Simulation summary

Crystal; Symmetry; Case; Method; Result
FePO₃; R3m; -0.5% biaxial strain parallel to (0001); DFT-PBEsol; net magnetization 0.00 μB/atom
Cu₂InGaO₄; Pnnm; +1% biaxial strain parallel to (100); BLYP; "strain-induced change in total energy 2.039 meV atom⁻¹; average in-plane normal stress (+ tensile, − compressive) 2.353 GPa"
InPS2Te2; C2; -2% biaxial strain in the (001) plane; HSE06@PBE; calculated Eg 0.94 eV
HfZrSe4; I-4m2; at 3 GPa; DFT-PBEsol; "lattice constant a 5.223 Å; cell length c 10.37 Å; density 6.874 g/cm³; average nearest-neighbor distance 2.611 Å; smallest first-neighbour distance of hafnium 2.610 Å; maximum distance from Hf to its first-shell neighbors 2.612 Å"